First-principles data

crystal & space group & case & theory & remark & result \\
\hline
monoclinic ZrO2 & - & Y-C pair (YZr–CO), charge 0, spin 1/2, on the O site with 3 Zr at a mean 2.09 Å, about C1 symmetry, nucleus: Zr with 7 O at 2.04 to 2.28 Å, 3.17 Å from the atom with the most spin & r2SCAN on HSE06 geometries & - & C_Q(⁹¹Zr) -29.6 MHz; integrated spin magnetization in the atom's Voronoi volume 0.013 electrons \\
ordered Hf0.5Zr0.5O2 & Pc, No. 7 & Y-F pair (YZr–FO), polar orthorhombic phase, Hf and Zr in alternate (001) planes, charge -1, spin 1/2, on the O site with 1 Hf and 2 Zr at a mean 2.11 Å, about C1 symmetry, nucleus: Zr with 7 O at 2.07 to 2.22 Å, 3.33 Å from the atom with the most spin & DD-PBE0 on HSE06 geometries & not checked against measurements; this charge is never the stable one; the sign means little, as η is near 1 & C_Q(⁹¹Zr) 11.8 MHz \\